Calculated properties

Al$_2$Cu$_2$Te$_3$S in C2
functional: HSE
theoretical direct gap E$_g$^dir: 2.06 eV